r²SCAN predicts that Fe5NiRh2 (space group I4/mmm, No. 139) has a Fermi-level density of states of 0.66 per eV per atom.
r²SCAN predicts that K2La(NO3)5·2H2O (space group Fdd2) has a zz component of the K electric-field-gradient tensor in its principal axis system of 0.96 ×10²¹ V/m², a η of the EFG at K of 0.72, an abs(CQ) for K of 1.40 MHz, a highest zero-field quadrupole resonance frequency of the K nuclei of 0.759 MHz, a zz component of the La electric-field-gradient tensor in its principal axis system of 2.16 ×10²¹ V/m² and a η of the EFG at La of 0.57.